Calculated properties

AlGe₃Mo₃Si₂ (space group C2) by r2SCAN → ρ 7.52 g/cc, energy above the lowest-energy combination of other phases 42 meV/atom, electronic DOS g(EF) 0.32 per eV per atom